First-principles data

According to r2SCAN, the (N_i–B_Ga) defect complex in wurtzite GaN (charge +1, Cs symmetry, local vibrational mode: the 6th highest of 8, in a phonon gap) has a mode kinetic energy fraction on N at 1.60 Å from the defect's B of 0.26, a mode kinetic energy fraction on N at 1.61 Å from the defect's B of 0.24, a KE(defect B)/KE(mode) of 0.15, a mode kinetic energy fraction on N at 1.65 Å from the defect's B of 0.13 and a KE(defect N)/KE(mode) of 0.08.
According to r2SCAN, the (H_i–F_O) defect complex in cubic Y2O3 (charge 0, C1 symmetry, local vibrational mode: the 2nd highest of 3) has a KE(defect H)/KE(mode) of 0.97 and a tilt of the defect H atom's oscillation direction away from ⟨110⟩ of 6 °.